With r²SCAN, we obtain for an atomically thin sheet of NbS8W3 (uniaxial ε = -2.4% along the shortest lattice translation) an electronic density of states near the Fermi level (within about 0.2 eV) of 0.329 states/eV per atom.
With PBE+D3(BJ), we obtain for ordered PtS0.25SeTe0.75 (Pm) ([010], [001] shear strain component = +1.2%) a ΔE vs. the undeformed cell of 0.410 meV atom⁻¹ and a σ_shear of 0.518 GPa.